| Compound | Case | Method | Result |
|---|---|---|---|
| HfH(NH2)Cp adsorbed on Hf/N-terminated HfN(100) | - | rev-vdW-DF2 | nearest-neighbour Hf_ads–N_surf distance 2.19 Å; shortest Hf-Hf bond length at the adsorbate/surface interface 3.14 Å; nearest-neighbour H_ads–Hf_surf distance 2.01 Å; nearest-neighbour N_ads–Hf_surf distance 2.28 Å; length of the longest Hf-C bond within the adsorbed species 2.53 Å; longest carbon-carbon bond length in the adsorbate 1.44 Å |
| Hf(NMe2)4 adsorbed on β-Si3N4(0001) with 6.0 Si-H and 6.0 NH per nm² | coverage 0.67 per nm², intact | r2SCAN+rVV10 | shortest interfacial Hf-N bond, adsorbate Hf to substrate N 3.13 Å; largest Δd(Hf-N) on adsorption 0.032 Å; largest Δd(C-N) on adsorption 0.011 Å; largest Δd(C-H) on adsorption -0.010 Å |